Calculated properties

La in place of Hf paired with a vacancy of O at the 180° domain wall on (100) in polar orthorhombic (Pca21) HfO2, with the tetragonal pattern kept and the polar layers in register, charge +1, defect at (0.5, 0, 0.5) and (0.25, -0.25, 0.75) of the non-polar parent's cell, 3-fold O site, one defect per 51 Å² of wall, wall moving with oxygen staying in its cation tetrahedron / r2SCAN on r2SCAN+rVV10 geometries (remark: not checked against measurements; depends on the cell's width) / ΔE‡ for motion of the undefected domain wall, same area of wall 0.321 eV
lanthanum substituted on the hafnium site at the 180° domain wall on (100) in ferroelectric Pca2_1 Hf0.5Zr0.5O2, with the tetragonal pattern kept and the polar layers in register, cations ordered in planes that alternate along c, charge -1, defect at (0, 0, 0) of the non-polar parent's cell, one defect per 51 Å² of wall, wall moving with oxygen staying in its cation tetrahedron / r2SCAN on r2SCAN+rVV10 geometries (remark: not checked against measurements; depends on the cell's width) / ΔE‡ for motion of the undefected domain wall, same area of wall 0.292 eV
O-for-N substitution at the (10-10) 180° domain wall of wurtzite-structure AlN, the zigzag inversion boundary IDB*, charge +1, one defect per 185 Å² of wall, wall moving held flat / r2SCAN on r2SCAN+rVV10 geometries (remark: not checked against measurements) / ΔE‡ for motion of the undefected domain wall, same area of wall 6.017 eV
Zr_Nb at the 180° (11-20) DW in R3c-LiNbO3, the Y wall, charge -1, defect at (0.5, 0.5, 0.5) of the non-polar parent's rhombohedral cell, one defect per 82 Å² of wall / PBEsol on r2SCAN+rVV10 geometries (remark: not checked against measurements) / ΔE‡ for motion of the undefected domain wall, same area of wall 0.172 eV
Ta_Li at the 180° (11-20) DW in R3c-LiTaO3, the Y wall, charge +4, defect at (0.25, 0.25, 0.25) of the non-polar parent's rhombohedral cell, one defect per 81 Å² of wall / LDA on r2SCAN+rVV10 geometries (remark: not checked against measurements) / ΔE‡ for motion of the undefected domain wall, same area of wall 0.126 eV
Y_Hf–V_O complex at the 180° (100) domain wall in orthorhombic Pca2_1 HfO2, with the tetragonal pattern kept and the polar layers in register, charge +1, defect at (0, 0, 0) and (0.25, -0.25, -0.25) of the non-polar parent's cell, 3-fold O site, one defect per 51 Å² of wall, wall moving with oxygen staying in its cation tetrahedron / r2SCAN on r2SCAN+rVV10 geometries (remark: not checked against measurements; depends on the cell's width) / ΔE‡ for motion of the undefected domain wall, same area of wall 0.321 eV
nitrogen substituted on the oxygen site at the 180° domain wall on (100) in ferroelectric Pca2_1 ZrO2, with the tetragonal pattern reversed and the polar layers in register, charge -1, defect at (0.25, 0.25, 0.25) of the non-polar parent's cell, 4-fold O site, one defect per 51 Å² of wall, wall moving with oxygen crossing the cation plane / HSE06 on r2SCAN+rVV10 geometries (remark: not checked against measurements) / ΔE‡ for motion of the undefected domain wall, same area of wall 0.079 eV
Al_Hf–V_O complex at the 180° (010) domain wall in orthorhombic Pca2_1 Hf0.5Zr0.5O2, with the tetragonal pattern reversed and the polar layers in register, which is locally Pbca, cations ordered in planes that alternate along c, charge +1, defect at (0, 0, 0) and (-0.25, -0.25, -0.25) of the non-polar parent's cell, 3-fold O site, one defect per 53 Å² of wall, wall moving with oxygen crossing the cation plane / HSE06 on r2SCAN+rVV10 geometries (remark: not checked against measurements) / ΔE‡ for motion of the undefected domain wall, same area of wall 0.849 eV
tantalum substituted on the hafnium site at the 180° domain wall on (010) in ferroelectric Pca2_1 Hf0.5Zr0.5O2, with the tetragonal pattern kept and the polar layers in register, cations ordered in planes that alternate along c, charge +1, defect at (0, 0, 0) of the non-polar parent's cell, one defect per 53 Å² of wall, wall moving with oxygen staying in its cation tetrahedron / r2SCAN on r2SCAN+rVV10 geometries (remark: not checked against measurements) / ΔE‡ for motion of the undefected domain wall, same area of wall 0.158 eV
Y_Zr–V_O complex at the 180° (010) domain wall in orthorhombic Pca2_1 ZrO2, with the tetragonal pattern reversed and the polar layers in register, which is locally Pbca, charge +1, defect at (0, 0, 0) and (0.25, -0.25, 0.25) of the non-polar parent's cell, 3-fold O site, one defect per 54 Å² of wall, wall moving with oxygen crossing the cation plane / HSE06 on r2SCAN+rVV10 geometries (remark: not checked against measurements) / ΔE‡ for motion of the undefected domain wall, same area of wall 0.768 eV
Hf-for-Al substitution at the (21-30) 180° domain wall of wurtzite-structure AlN, an IDB* with a kink every 2½ cells, whose step moves those kinks, at -2% biaxial strain across the polar axis, charge +1, one defect per 81 Å² of wall / HSE06 on r2SCAN+rVV10 geometries (remark: not checked against measurements) / ΔE‡ for motion of the undefected domain wall, same area of wall 1.235 eV
magnesium substituted on the hafnium site at the 180° domain wall on (010) in ferroelectric Pca2_1 Hf0.5Zr0.5O2, with the tetragonal pattern reversed and the polar layers in register, which is locally Pbca, cations ordered in planes that alternate along c, charge -2, defect at (0, 0, 0) of the non-polar parent's cell, one defect per 53 Å² of wall, wall moving with oxygen crossing the cation plane / r2SCAN on r2SCAN+rVV10 geometries (remark: not checked against measurements) / ΔE‡ for motion of the undefected domain wall, same area of wall 0.774 eV
Sr in place of Hf paired with a vacancy of O at the 180° domain wall on (100) in polar orthorhombic (Pca21) HfO2, with the tetragonal pattern reversed and the polar layers in register, charge 0, defect at (0, 0, 0) and (0.25, -0.25, 0.25) of the non-polar parent's cell, 3-fold O site, one defect per 51 Å² of wall, wall moving with oxygen crossing the cation plane / r2SCAN on r2SCAN+rVV10 geometries (remark: not checked against measurements) / ΔE‡ for motion of the undefected domain wall, same area of wall 0.090 eV
Ca-for-Ga substitution at the (21-30) 180° domain wall of wurtzite-structure GaN, an IDB* with a kink every 2½ cells, whose step moves those kinks, charge -1, one defect per 87 Å² of wall / r2SCAN+rVV10 (remark: not checked against measurements) / ΔE‡ for motion of the undefected domain wall, same area of wall 1.138 eV
wurtzite AlN with Sc on an Al site paired with a vacant N site at the 180° domain wall on (10-10), the zigzag inversion boundary IDB*, charge +1, defect at (0.333, 0.667, 0) and (0.333, 0.667, 0.5) of the non-polar parent's cell, one defect per 93 Å² of wall, wall moving held flat / LDA on r2SCAN+rVV10 geometries (remark: not checked against measurements) / ΔE‡ for motion of the undefected domain wall, same area of wall 2.976 eV
Mg in place of Ga at the 180° domain wall on (21-30) in wurtzite GaN, an IDB* with a kink every 2½ cells, whose step moves those kinks, charge -1, one defect per 87 Å² of wall / r2SCAN+rVV10 (remark: not checked against measurements) / ΔE‡ for motion of the undefected domain wall, same area of wall 1.138 eV
(21-30) 180° domain wall decorated with a nitrogen vacancy in wurtzite AlN, an IDB* with a kink every 2½ cells, whose step moves those kinks, at -2% biaxial strain across the polar axis, charge +1, one defect per 81 Å² of wall / HSE06 on r2SCAN+rVV10 geometries (remark: not checked against measurements) / ΔE‡ for motion of the undefected domain wall, same area of wall 1.235 eV
Si in place of Al at the 180° domain wall on (21-30) in wurtzite AlN, an IDB* with a kink every 2½ cells, whose step moves those kinks, at +2% biaxial strain across the polar axis, charge +1, one defect per 82 Å² of wall / PBEsol on r2SCAN+rVV10 geometries (remark: not checked against measurements) / ΔE‡ for motion of the undefected domain wall, same area of wall 0.752 eV
(Fe_Ti–V_O) defect associate at the 180° domain wall lying in the (100) plane of tetragonal BaTiO3, with a and b clamped to SrTiO3, charge +1, defect at (0.5, 0.5, 0.5) and (0.5, 0.5, 0) of the non-polar parent's cell, one defect per 65 Å² of wall, wall moving held flat / r2SCAN+rVV10 (remark: not checked against measurements) / ΔE‡ for motion of the undefected domain wall, same area of wall 0.296 eV
aluminum substituted on the hafnium site at the 180° domain wall on (100) in ferroelectric Pca2_1 HfO2, with the tetragonal pattern reversed and the polar layers in register, charge -1, defect at (0, 0, 0) of the non-polar parent's cell, one defect per 51 Å² of wall, wall moving with oxygen crossing the cation plane / r2SCAN on r2SCAN+rVV10 geometries (remark: not checked against measurements) / ΔE‡ for motion of the undefected domain wall, same area of wall 0.090 eV
Be in place of Al at the 180° domain wall on (11-20) in wurtzite AlN, the armchair inversion boundary, charge -1, one defect per 107 Å² of wall, wall moving held flat / LDA on r2SCAN+rVV10 geometries (remark: not checked against measurements) / ΔE‡ for motion of the undefected domain wall, same area of wall 1.946 eV
wurtzite AlN with Sc on an Al site and O on an N site, paired, at the 180° domain wall on (11-20), the armchair inversion boundary, charge +1, defect at (0.333, 0.667, 0) and (0.333, 0.667, -0.5) of the non-polar parent's cell, one defect per 107 Å² of wall, wall moving held flat / PBEsol on r2SCAN+rVV10 geometries (remark: not checked against measurements) / ΔE‡ for motion of the undefected domain wall, same area of wall 1.873 eV
wurtzite GaN with Sc on an Ga site and O on an N site, paired, at the 180° domain wall on (21-30), an IDB* with a kink every 2½ cells, whose step moves those kinks, charge +1, defect at (0.333, 0.667, 0) and (-0.333, 0.333, 0) of the non-polar parent's cell, one defect per 87 Å² of wall / r2SCAN+rVV10 (remark: not checked against measurements) / ΔE‡ for motion of the undefected domain wall, same area of wall 1.138 eV
hydrogen substituted on the oxygen site at the 180° domain wall on (010) in ferroelectric Pca2_1 Hf0.5Zr0.5O2, with the tetragonal pattern reversed and the polar layers in register, which is locally Pbca, cations ordered in planes that alternate along c, charge +1, defect at (0.25, 0.25, 0.25) of the non-polar parent's cell, 4-fold O site, one defect per 53 Å² of wall, wall moving with oxygen crossing the cation plane / HSE06 on r2SCAN+rVV10 geometries (remark: not checked against measurements) / ΔE‡ for motion of the undefected domain wall, same area of wall 0.849 eV
Al_Zr–V_O complex at the 180° (010) domain wall in orthorhombic Pca2_1 ZrO2, with the tetragonal pattern kept and the polar layers in register, charge +1, defect at (0, 0, 0) and (-0.25, -0.25, 0.25) of the non-polar parent's cell, 3-fold O site, one defect per 54 Å² of wall, wall moving with oxygen staying in its cation tetrahedron / LDA on r2SCAN+rVV10 geometries (remark: not checked against measurements) / ΔE‡ for motion of the undefected domain wall, same area of wall 0.174 eV
Ba-for-Al substitution at the (10-10) 180° domain wall of wurtzite-structure AlN, the zigzag inversion boundary IDB*, charge -1, one defect per 93 Å² of wall, wall moving held flat / r2SCAN on r2SCAN+rVV10 geometries (remark: not checked against measurements) / ΔE‡ for motion of the undefected domain wall, same area of wall 3.110 eV
a vacancy of O at the 180° domain wall on (100) in polar orthorhombic (Pca21) Hf0.5Zr0.5O2, with the tetragonal pattern kept and the polar layers in register, cations ordered in planes that alternate along c, charge 0, defect at (0.25, 0.75, 0.25) of the non-polar parent's cell, 3-fold O site, one defect per 51 Å² of wall, wall moving with oxygen staying in its cation tetrahedron / HSE06 on r2SCAN+rVV10 geometries (remark: not checked against measurements; depends on the cell's width) / ΔE‡ for motion of the undefected domain wall, same area of wall 0.297 eV
nitrogen substituted on the oxygen site at the 180° domain wall on (010) in ferroelectric Pca2_1 HfO2, with the tetragonal pattern reversed and the polar layers in register, which is locally Pbca, at +1% biaxial strain across the polar axis, charge -1, defect at (0.25, 0.25, 0.25) of the non-polar parent's cell, 4-fold O site, one defect per 53 Å² of wall, wall moving with oxygen crossing the cation plane / HSE06 on r2SCAN+rVV10 geometries (remark: not checked against measurements) / ΔE‡ for motion of the undefected domain wall, same area of wall 0.973 eV
Nb-for-Ga substitution at the (10-10) 180° domain wall of wurtzite-structure GaN, the zigzag inversion boundary IDB*, charge +2, one defect per 99 Å² of wall, wall moving held flat / r2SCAN on r2SCAN+rVV10 geometries (remark: not checked against measurements) / ΔE‡ for motion of the undefected domain wall, same area of wall 3.418 eV
protonic defect (H⁺ bound to N) at the 180° domain wall parallel to (21-30) in wurtzite AlN, an IDB* with a kink every 2½ cells, whose step moves those kinks, charge +1, one defect per 82 Å² of wall / r2SCAN on r2SCAN+rVV10 geometries (remark: not checked against measurements) / ΔE‡ for motion of the undefected domain wall, same area of wall 1.027 eV
Mg-for-Al substitution at the (21-30) 180° domain wall of wurtzite-structure AlN, an IDB* with a kink every 2½ cells, whose step moves those kinks, charge -1, one defect per 82 Å² of wall / r2SCAN on r2SCAN+rVV10 geometries (remark: not checked against measurements) / ΔE‡ for motion of the undefected domain wall, same area of wall 1.027 eV
La in place of Zr paired with a vacancy of O at the 180° domain wall on (100) in polar orthorhombic (Pca21) ZrO2, with the tetragonal pattern reversed and the polar layers in register, charge +1, defect at (0, 0, 0) and (0.25, -0.25, -0.25) of the non-polar parent's cell, 3-fold O site, one defect per 51 Å² of wall, wall moving with oxygen crossing the cation plane / HSE06 on r2SCAN+rVV10 geometries (remark: not checked against measurements) / ΔE‡ for motion of the undefected domain wall, same area of wall 0.079 eV